DFT results

| Compound | Space group | Case | Theory | Remark | Result |
|---|---|---|---|---|---|
| TaN | P-62m | interstitial B, another low site, B takes a site of N and pushes that atom out, B next to 5 Ta and 1 N, host N displaced off the lattice sites, 0.06 Å from the nearest ideal N site | RPBE on rescaled r2SCAN geometries | not checked against measurements | energy relative to r2SCAN's most stable site (B next to 1 N, host N displaced off the lattice sites), without zero-point energy 0.04 eV |
| NiSi | Pnma | P at an interstitial site (P<sub>i</sub>), another low site, P takes a site of Ni and pushes that atom out, P next to 3 Ni and 4 Si, host Ni displaced off the lattice sites, 0.54 Å from the nearest ideal Ni site | PBEsol on rescaled r2SCAN geometries | not checked against measurements; the lowest interstitial has a host atom off its site, which may take a high barrier to reach | site energy relative to the r2SCAN minimum, P surrounded by 5 Ni and 2 Si with a single Si-on-Ni antisite and displaced host Ni, ZPE-uncorrected 0.00 eV |